DFT results

We ran r2SCAN ΔSCF on r2SCAN+rVV10 geometries on an O atom (in C4H13N2O3Si; bonded to 2 O) of the adsorbed product of the step O-SiH(NMe2)2* + O3 → O-SiH(NMe2)(NMeCH2-OOOH)* (earlier: SiH(NMe2)3 binds at O-H and loses NMe2 as HNMe2) on α-cristobalite SiO2(101) with 4.9 single silanols per nm² (coverage 0.61 per nm²) (remark: its lab check passed, but had no case like this; the product may have lower forms) and found that its initial-state part of BE(O 1s) − BE(substrate O 1s) is 3.07 eV.
We ran r2SCAN ΔSCF on r2SCAN+rVV10 geometries on an O atom (bonded to C; one of 5 alike) of intact adsorbed dicobalt hexacarbonyl tert-butylacetylene on fluorinated monoclinic HfO2(-111), with 18.3 F per nm² (coverage 0.76 per nm²) (remark: its lab check passed, but had no case like this; the surface is metastable, as it has a lower form; a bond of the surface opens) and found that its initial-state part of BE(O 1s) − BE(substrate O 1s) is 0.89 eV.